| compound | symmetry | theory | remark | result | observed |
|---|---|---|---|---|---|
| rutile niobium dioxide | - | GGA-PBE | doubtful: it includes the strain energy of another functional's geometry | E_f -2.5 eV per atom | formation enthalpy -190.9 kcal/mol (tetragonal, TiO2 type, 298 K) |
| Mo3ReS4Se4 | No. 6 | LDA | - | near-Fermi-level density of states (DOS, window half-width ≈ 0.4 eV) 0.247 states/eV per atom | - |
| MgSn3Zn2O6 | No. 156 | r2SCAN+rVV10 | - | E_f -1.5 eV per atom | - |
| Li3NbO8 | I-42m | GGA-PBEsol | - | E_f -1.5 eV per atom | - |